Formula & Space group & System & Method & Result \\
\hline
Cs2WBr6 & Fm-3m & (111) surface, 12.2 Å film & DFT (r2SCAN) & average nearest-neighbor distance 2.809 Å; vertical distance between the film's topmost and bottommost nuclei 9.155 Å; shortest interatomic distance d_min 2.534 Å \\
LaRhNiP2 & P4/nmm & (100) surface, 6.1 Å film & DFT (r2SCAN) & average nearest-neighbor distance 2.418 Å; vertical distance between the film's topmost and bottommost nuclei 4.484 Å; shortest interatomic distance d_min 2.158 Å \\
intermetallic Au8AgIn2 & No. 71 & (001) slab, 11.8 Å film & DFT (r2SCAN) & average nearest-neighbor distance 2.809 Å; vertical distance between the film's topmost and bottommost nuclei 9.904 Å; shortest interatomic distance d_min 2.781 Å \\
CoAgAl2 & I-4m2 & (100) surface, 9.1 Å film & DFT (r2SCAN) & average nearest-neighbor distance 2.510 Å; vertical distance between the film's topmost and bottommost nuclei 7.684 Å; shortest interatomic distance d_min 2.411 Å \\
zinc bismuth oxide (ZnBi2O4) & No. 12 & (010) slab, 8.5 Å film & hybrid DFT (HSE06) & average nearest-neighbor distance 2.014 Å; vertical distance between the film's topmost and bottommost nuclei 6.777 Å; shortest interatomic distance d_min 1.819 Å \\
ordered PbSe0.6Te0.4 & No. 71 & (010) slab, 6.3 Å film & hybrid DFT (HSE06) & average nearest-neighbor distance 2.872 Å; vertical distance between the film's topmost and bottommost nuclei 4.040 Å; shortest interatomic distance d_min 2.780 Å \\
intermetallic Ru3Pt2Ni & No. 156 & (11-20) slab, 4.1 Å film & DFT (PBEsol) & average nearest-neighbor distance 2.436 Å; vertical distance between the film's topmost and bottommost nuclei 2.689 Å; shortest interatomic distance d_min 2.281 Å \\
BaGa3 & - & (10-11) film, about 7 Å thick, with Sn for the outermost Ga & DFT (PBEsol) & average nearest-neighbor distance 2.880 Å; distance between the outermost atomic planes 6.410 Å; substituent–host NN distance in the slab 2.819 Å \\
intermetallic Pd6Al5 & No. 71 & (001) slab, 19.3 Å film & DFT (r2SCAN) & average nearest-neighbor distance 2.574 Å; vertical distance between the film's topmost and bottommost nuclei 17.27 Å; shortest interatomic distance d_min 2.489 Å \\
tin zinc sulfide (SnZnS2) & No. 8 & two-dimensional structure, 3 layers & HSE06+D3 & average nearest-neighbor distance 2.403 Å; distance between the outermost atomic planes 12.47 Å; mean layer spacing 4.761 Å \\
intermetallic BaSr4Ca8 & No. 12 & (001) slab, 16.4 Å film & DFT (PBEsol) & average nearest-neighbor distance 3.886 Å; vertical distance between the film's topmost and bottommost nuclei 15.27 Å; shortest interatomic distance d_min 3.815 Å \\
intermetallic IrNi4 & - & (100) thin film, about 8 Å thick ({310} on the underlying cubic axes), with Fe for the outermost Ni & DFT (PBEsol) & average nearest-neighbor distance 2.430 Å; distance between the outermost atomic planes 7.607 Å; substituent–host NN distance in the slab 2.363 Å \\
intermetallic RhSn2 & No. 140 & (101) slab, 10.6 Å film & DFT (r2SCAN) & average nearest-neighbor distance 2.708 Å; vertical distance between the film's topmost and bottommost nuclei 9.191 Å; shortest interatomic distance d_min 2.634 Å \\
intermetallic Nd2Cu2Cd & No. 65 & (110) slab, 4.0 Å film & DFT (PBEsol) & average nearest-neighbor distance 2.676 Å; vertical distance between the film's topmost and bottommost nuclei 2.826 Å; shortest interatomic distance d_min 2.547 Å \\
magnesium vanadium iodide (MgVI4) & No. 10 & two-dimensional structure, 1 layer & HSE06+D3 & average nearest-neighbor distance 2.871 Å; distance between the outermost atomic planes 3.297 Å; lattice parameter a 4.128 Å; unit-cell parameter b 7.129 Å \\
lanthanum tin oxide (LaSnO) & No. 129 & (100) slab, 6.1 Å film & DFT (r2SCAN) & average nearest-neighbor distance 2.515 Å; vertical distance between the film's topmost and bottommost nuclei 4.073 Å; shortest interatomic distance d_min 2.268 Å \\